First-principles data

Within B3LYP-D4/C-PCM with 12 explicit outer waters, [Cu(C$_{10}$H$_{12}$N$_2$O$_8$)(OH)]3- in aqueous media (octahedral, doublet, ligand bound by 2 amine N and 3 carboxyl O; ligand, in any protonation state: ethylenediaminetetraacetate) is found to have a Cu–O(ligand carboxyl) bond distance (mean) of 2.160 angstrom, a mean Cu–N_amine distance of 2.247 angstrom, a mean Cu–OH bond distance of 1.941 angstrom, a number of solute–H···OH₂ hydrogen bonds to the outer waters of 0.00 and a number of H-bonds accepted from outer-shell waters of 12.